α-quartz SiO₂, Ge_Si–Sn_Si center, net magnetization 0 μB (q = 0), 1 μB (q = -1) | DFT (r2SCAN) (remark: the same atoms are lower as another defect; this method missed its lab check) | E(0/-1) - E_VBM 5.06 eV | E_CBM - E(0/-1) 1.55 eV